Simulation summary

Task: estimate the transition-state theory on rev-vdW-DF2//r²SCAN+rVV10 result for MoCl5 adsorbed on a full inhibitor layer of ethanol (bound by EtOH + OH* → C2H5O* + H2O; 3.4 per nm²), less one molecule per cell, on a-MoO$_{3}$ with 4.1 OH/nm² (Mo native oxide model) (A = 1.46 nm², P = 10 Pa) (remark: not checked against measurements; one patch of a glass that a learned potential made; with estimated vibrations).
Answer: log10 θ$_{mol}$,eq (fractional, non-reactive) at 400 °C -4.9

Task: estimate the transition-state theory on optB88-vdW//r²SCAN+rVV10 result for MoOCl4 adsorbed on amorphous SiO2 with 4.1 Si-CH3 per nm² (1.45 nm² cell, gas at 10 Pa) (remark: not checked against measurements; one patch of a glass that a learned potential made; the slab may have a lower form).
Answer: log10 θ$_{mol}$,eq (fractional, non-reactive) at 250 °C -5.8

Task: estimate the transition-state theory on optB88-vdW//r²SCAN+rVV10 result for MoCl5 adsorbed on a full inhibitor layer of HCOOH (bound by HCOOH → CHO2* + ½ H2; 5.6 per nm²), less one molecule per cell, on bare (100) face of TiN (A = 1.78 nm², P = 10 Pa) (remark: not checked against measurements; with estimated vibrations).
Answer: log10 θ$_{mol}$,eq (fractional, non-reactive) at 400 °C 0.0

Q: What does transition-state theory on r²SCAN+rVV10 give for bis(ethylcyclopentadienyl)ruthenium adsorbed on a full inhibitor layer of butyltrihydroxysilane (bound by Si(nBu)(OH)3 + NH2* → SiC4H11O3* + NH3; 3.4 per nm²), less one molecule per cell, on non-crystalline Si$_{3}$N$_{4}$ with 4.3 surface NH$_{2}$ and 4.3 surface NH per square nanometer (A = 1.16 nm², P = 10 Pa) (remark: not checked against measurements; one patch of a glass that a learned potential made; the reference layer relaxed to a lower form; the slab has a lower form; with estimated vibrations)?
A: The log10 θ$_{mol}$,eq (fractional, non-reactive) at 250 °C is -3.1.

Q: What does transition-state theory on r²SCAN+rVV10 give for acetic acid adsorbed on bare Cu(111) (0.88 nm² cell, gas at 10 Pa)?
A: The log10 θ$_{mol}$,eq (fractional, non-reactive) at 250 °C is -5.9.

Q: What does transition-state theory on rev-vdW-DF2//r²SCAN+rVV10 give for bis(ethylcyclopentadienyl)ruthenium adsorbed on a full inhibitor layer of diethyl sulfide (bound by Et2S → C2H5S* + C2H5*; 2.5 per nm²), less one molecule per cell, on Ru (0001), bare (A = 1.57 nm², P = 10 Pa) (remark: not checked against measurements; the inhibitors move aside, over an unknown barrier; with estimated vibrations)?
A: The log10 θ$_{mol}$,eq (fractional, non-reactive) at 250 °C is -5.3.

Task: estimate the transition-state theory on optB88-vdW//r²SCAN+rVV10 result for Mo(CO)6 adsorbed on Si$_{0.5}$Ge$_{0.5}$(100)-(2×1):H (1 H per dimer atom) (A = 1.22 nm², P = 10 Pa) (remark: not checked against measurements; one random arrangement of the alloy).
Answer: log10 θ$_{mol}$,eq (fractional, non-reactive) at 250 °C -8.4

Task: estimate the transition-state theory on rev-vdW-DF2//r²SCAN+rVV10 result for tetrakis(dimethylamido)hafnium adsorbed on a full inhibitor layer of thiophene (bound by thiophene → C4H4S*; 2.7 per nm²), less one molecule per cell, on bare W(110) (1.48 nm² cell, gas at 10 Pa) (remark: not checked against measurements; with estimated vibrations).
Answer: log10 θ$_{mol}$,eq (fractional, non-reactive) at 250 °C -7.1

Q: What does transition-state theory on optB88-vdW//r²SCAN+rVV10 give for dicarbonyl(cyclopentadienyl)(ethyl)ruthenium adsorbed on bare C54-TiSi2(001) (1.57 nm² cell, gas at 10 Pa) (remark: not checked against measurements; includes a rearrangement of the surface; the adsorbed molecule has a nearly broken bond; the slab has a lower form)?
A: The log10 θ$_{mol}$,eq (fractional, non-reactive) at 250 °C is 0.0.

Task: estimate the transition-state theory on optB88-vdW//r²SCAN+rVV10 result for bis(ethylbenzene)molybdenum adsorbed on a full inhibitor layer of acetylacetone (enol) (bound by Hacac → C5H7O2* + ½ H2; 3.3 per nm²), less one molecule per cell, on bare Mo(110) (1.54 nm² cell, gas at 10 Pa) (remark: not checked against measurements; with estimated vibrations).
Answer: log10 θ$_{mol}$,eq (fractional, non-reactive) at 250 °C -4.8

Task: estimate the transition-state theory on rev-vdW-DF2//r²SCAN+rVV10 result for MoCl5 adsorbed on a full inhibitor layer of butylphosphonic acid (bound by BuPO3H2 + OH* → PC4H10O3* + H2O; 5.4 per nm²) on amorphous Al$_{2}$O$_{3}$ film surface with an areal OH density of 7.2/nm² (A = 1.11 nm², P = 10 Pa) (remark: not checked against measurements; one patch of a glass that a learned potential made; the reference layer relaxed to a lower form; the slab has a lower form; with estimated vibrations).
Answer: log10 θ$_{mol}$,eq (fractional, non-reactive) at 400 °C -10.1

Q: What does transition-state theory on rev-vdW-DF2//r²SCAN+rVV10 give for acetylacetone (enol) adsorbed on W native oxide, modeled as a-WO$_{3}$ with 4.1 OH/nm² (A = 1.46 nm², P = 10 Pa) (remark: not checked against measurements; one patch of a glass that a learned potential made)?
A: The log10 θ$_{mol}$,eq (fractional, non-reactive) at 250 °C is -6.9.

Task: estimate the transition-state theory on optB88-vdW//r²SCAN+rVV10 result for tetrakis(ethylmethylamido)hafnium adsorbed on a full inhibitor layer of butylphosphonic acid (bound by BuPO3H2 + OH* → PC4H10O3* + H2O; 3.3 per nm²) on amorphous HfO$_{2}$ film surface with an areal OH density of 6.7/nm² (A = 1.19 nm², P = 10 Pa) (remark: not checked against measurements; one patch of a glass that a learned potential made; with estimated vibrations).
Answer: log10 θ$_{mol}$,eq (fractional, non-reactive) at 250 °C -6.8

Q: What does transition-state theory on r²SCAN+rVV10 give for tetrakis(dimethylamido)hafnium adsorbed on a full inhibitor layer of 3-hexyne (bound by hexyne → C6H9* + ½ H2; 3.4 per nm²) on Co (0001), bare (A = 1.47 nm², P = 10 Pa) (remark: not checked against measurements; with estimated vibrations)?
A: The log10 θ$_{mol}$,eq (fractional, non-reactive) at 250 °C is -8.8.

Q: What does transition-state theory on HSE06-D3(BJ)//r²SCAN+rVV10 give for H2 adsorbed on MoCl$_{5}$ → MoCl$_{4}$* + Cl* product state on amorphous Ta$_{2}$O$_{5}$ with 4.7 OH/nm² (relaxed, with one surface O detached and bound to Mo) (A = 1.27 nm², P = 10 Pa) (remark: not checked against measurements; one patch of a glass that a learned potential made; the precursor's own reaction is doubtful; the reference surface relaxed to a lower form; the slab has a lower form)?
A: The log10 θ$_{mol}$,eq (fractional, non-reactive) at 250 °C is -7.0.